Simulation summary

[HSE06 hybrid DFT] AgGaSTe (I212121): calculated band gap = 1.55 eV